Calculated properties

normal-density amorphous SiO2 generated by bond switching, reaction Si-O + HBr → Si-Br + H-O of one molecule with one Si-O bond, attack at the Si of one SiO4 unit, 1.6 Å bond taken as typical, leaving O shared by 2 Si with a bridging angle of 155° by rev-vdW-DF2 on r2SCAN+rVV10 geometries (remark: barely checked against measurements; the glass is a bond-switching model; probably about 0.2 eV too low, to judge by coupled cluster on molecules; the attacked bond doesn't fully break) => saddle-point energy (isolated molecule + pristine glass taken as zero) 1.91 eV, transition-state energy above the molecule's lowest state beside the bond 1.36 eV